First-principles data

crystal  symmetry  case  theory  remark  result
TiSi5C5Sn  P3m1  -  PBE  doubtful: it includes the strain energy of another functional's geometry  E_f -0.04 eV atom⁻¹
VSnSe4  -  isolated sheet, uniaxial strain of +2% parallel to the shortest primitive vector  PBEsol  -  work function 5.46 eV
hafnium silicon selenide  P4/nmm  -  PBEsol  -  elastic tensor component C13 85.68 GPa; elastic tensor component C33 192.8 GPa; elastic tensor component C44 99.03 GPa
ZrPtSi  F-43m  using the TiPtSi cell parameters  optB88-vdW  -  polycrystalline Poisson's ratio ν (Hill average) 0.368; polycrystalline longitudinal elastic wave velocity v_l 5.888 km/s; v_t (polycrystal) 2.690 km/s; θ_D from elastic constants 350.2 K